Calculated properties

Formula & Space group & Method & Result \\
\hline
tetragonal PtGaO$_4$ & I4$_1$md & r2SCAN & DOS at the Fermi level (SOC included) 0.20 per eV per atom \\
tetragonal CoGa$_2$Se$_4$ & I$\bar{4}$ & r2SCAN & net magnetization 0.00 μB/atom \\
orthorhombic Mg$_4$Te$_3$S & Pmn2$_1$ & r2SCAN+rVV10 & formation energy per atom -1.17 eV atom⁻¹ \\
tetragonal lanthanum oxyhydride & P4/nmm & r2SCAN & formation energy per atom -2.41 eV atom⁻¹ \\